First-principles data

compound, symmetry, case, method, atomic volume [Å³ per atom]
PdAg₃Au₂Sn₂, Pm, under biaxial strain of -0.5% in the (010) plane, PET-OMat-S (machine-learned potential), 19